| formula | symmetry | method | result |
|---|---|---|---|
| Ti6ON5 | C2/m, monoclinic | r2SCAN, from the Fermi surface | average Drude plasma frequency 4.86 eV |
| Sr3TaAs3O | Pnma | r2SCAN+rVV10 | formation energy from the elements -1.69 eV per atom |
| Sn5Na3 | I4/mmm, tetragonal | r2SCAN | net spin moment 0.00 μ_B/atom |
| tetragonal RuNb | - | r2SCAN | net spin moment 0.00 μ_B/atom |
| La3Ga5SnO14 | P321 | r2SCANh | optical permittivity ε_opt 3.64; lowest zone-centre optical mode frequency -21 cm⁻¹; wavenumber of the highest vibrational mode at the Brillouin zone center with TO–LO splitting 771 cm⁻¹ |
| nitratine (NaNO3) | R-3c | HSE06 | calculated band gap 5.20 eV |
| Ru2Hf3 | I4/mmm, tetragonal | r2SCAN | formation energy from the elements -0.66 eV per atom |
| Mo2Sr3O7 | C2/c, monoclinic | r2SCAN+U with independent particles and r2SCAN+U's gap | polarization anisotropy of the absorption onset 0.12 eV; independent-particle electronic dielectric constant 5.64; absorption coefficient at 589 nm 0.36 per μm |
| TiSc3N4 | Cmmm, orthorhombic | r2SCAN | lowest of the three principal plasma energies 4.64 eV; middle principal plasma frequency normalised by the highest 0.97; solar absorptance αs (flat surface) 57 %; luminous transmittance in daylight (10 nm film) 75 %; localized surface plasmon resonance quality factor −ε1/ε2 at 633 nm 0.00; optical reflectivity at a wavelength of 633 nm 12 % |
| V2Er2O7(331) | Fd-3m, cubic | r2SCAN | surface energy σ 1.12 J/m2 |
| Al11Tc4(012) | P-1, triclinic | r2SCAN | vacuum work function 4.17 eV |
| Ni4Fe | I4/m, tetragonal | r2SCAN | bulk elastic modulus 211 GPa |
| AuI2 | C2/m, monoclinic | r2SCAN+rVV10 | net spin moment 0.00 μ_B/atom |
| Hg12Mg | Im-3, cubic | r2SCAN | mean atomic volume 24.9 Å³/atom |
| Ir4TaMg3(100) | P4/mmm, tetragonal | r2SCAN | surface energy σ 2.30 J/m2 |
| SnPd3H | Pm-3m, cubic | Eliashberg theory (on r2SCAN's linear response, with PBEsol's spin-orbit correction) | Sommerfeld constant from r2SCAN with any spin-orbit coupling correction included 12.14 mJ/(mol K²); anisotropic Migdal–Eliashberg critical temperature Tc (r²SCAN, SOC-corrected where applicable) 3.8 K; λ 0.70; Tc (iso. Eliashberg, r2SCAN, incl. any SOC correction) 3.1 K; relative spread of the superconducting gap over the Fermi surface (r2SCAN, with any SOC correction) 73 %; London magnetic penetration depth of the defect-free crystal (r2SCAN plus any SOC correction) 50 nm |
| AuBr2 | P-1, triclinic | r2SCAN+rVV10 | bulk elastic modulus 17 GPa |
| Sb4S5 | P21, monoclinic | r2SCAN+rVV10 | formation energy from the elements -0.19 eV per atom |
| orthorhombic InLaO3 | - | r2SCANh | net spin moment 0.00 μ_B/atom |
| Er3Pt2Si3 | Cmcm | r2SCAN | bulk elastic modulus 122 GPa |
| ScY6S8 | Fm-3m, cubic | r2SCAN | ρph(300 K) along the best-conducting direction (r2SCAN) 30.00 uOhm cm |
| Cu2Y | Imma, orthorhombic | r2SCAN | formation energy from the elements -0.25 eV per atom |
| AgCuHgSiS4 | Pc | r2SCAN | density 5.29 g/cm^3; energy relative to the most stable decomposition products 3 meV per atom; cohesion energy 3.42 eV per atom |
| Re4PrSi2 | Cmmm, orthorhombic | PBEsol | density 13.28 g/cm^3; energy relative to the most stable decomposition products 12 meV per atom; electronic density of states at the Fermi level N(EF) 0.71 per eV per atom |